Computed values

| formula | symmetry | theory | result |
|---|---|---|---|
| LaMgAg | P-62m | r²SCAN | absorption cross section per particle volume (C_abs/V) for a small sphere immersed in water, 400 to 700 nm 26 μm²/μm³; absorption cross section per particle volume (C_abs/V) for a small sphere immersed in water, 700 to 1350 nm 5.1 μm²/μm³ |
| intermetallic Mg2Pt4Zn3 | C2/m, no. 12 | r²SCAN | reflectance at 450 nm 53 %; reflectance at 550 nm 59 %; reflectance at 633 nm 61 %; reflectance at 650 nm 60 % |
| HfPdCu | P4/nmm | r²SCAN | wavelength of the dip in R(λ) 740 nm; reflectance at the dip 41 % |
| C15H9N | Fdd2, no. 43 | r²SCAN+rVV10 | energy separation ΔE to the next valence band 0.00 eV |
| TiFeGa | P-62m | r²SCAN | mean atomic volume 14.1 Å³/atom |
| MnBO3 | P-1, no. 2 | r²SCAN+U shifted to the HSE06 gap | calculated onset–gap separation (E_onset − E_gap) 0.09 eV; lowest photon energy with direct absorption coefficient α_dir ≥ 10 μm⁻¹ 1.40 eV; direct optical absorption coefficient α at λ = 589 nm 21 per μm; ideal solar cell efficiency η (thickness L = 0.5 μm, direct absorption) 30.1 % |
| Sr2Pt4Zn3Ge (strontium platinum zinc germanide) | P-4m2, no. 115 | r²SCAN | main component V_zz of the EFG tensor at Sr -0.58 ×10²¹ V/m²; (V_xx − V_yy)/V_zz at the Sr site 0.07; unsigned quadrupole coupling constant (QCC) of Sr 4.30 MHz; highest nuclear quadrupole resonance frequency of strontium 0.716 MHz; main component V_zz of the EFG tensor at Ge -1.52 ×10²¹ V/m²; (V_xx − V_yy)/V_zz at the Ge site 0.00 |
| C13H14N4O3S | P-1, no. 2 | r²SCAN+rVV10 shifted to the HSE06 gap | real part of the refractive index at 589 nm with the electric field 18° off the a axis 1.54; refractive index for 589 nm light polarised at an angle of 36° to the b-axis 1.90; refractive index at 589 nm at 15° to the c axis 1.94 |